Simulation summary

Formula & Symmetry & Case & Method & Result \\
\hline
Na4PtO5 & I4/m & - & DFT (r2SCAN) & formation energy from the elements -1.18 eV per atom \\
Na2LiBa4AgTe4F4 & P222 & - & r²SCAN+rVV10 & net magnetic moment μ 0.00 Bohr magnetons per atom \\
Mg3Zn7Te2O16 & C2221 & - & DFT (r2SCAN) & theoretical density 5.56 g/cm³; decomposition energy ΔEd (compound minus competing phases) 13 meV atom⁻¹; crystal binding energy relative to isolated atoms 4.16 eV per atom \\
Rh2Pd2ZnIn3 & Pn-3m & (110) surface & r²SCAN+rVV10 & γ_surf 1.32 J/m² \\
BeCoAlO4 & Pnma & - & hybrid DFT (HSE06) & calculated bandgap 4.10 eV \\
Zn8In3Ga5O20 & R3m & start: HSE06 & GW (G₀W₀@HSE06) & calculated bandgap 3.96 eV \\
RaBa23Bi15O60(NO4) & R3m & - & hybrid DFT (HSE06) & calculated bandgap 2.07 eV \\
SrZn2P2 & P-3m1 & - & DD-r²SCANH with spin-orbit coupling & energy by which the lowest direct gap exceeds the band gap with the DD-r2SCANH functional 0.09 eV \\